{"compound": "monoclinic C₁₆H₁₃NO₃S₂", "space_group": "P2₁", "method": "r²SCAN+rVV10", "energy above the ground-state hull [meV atom⁻¹]": 234, "cohesive energy (E_coh) [eV per atom]": 5.08, "D_calc [g cm⁻³]": 1.59}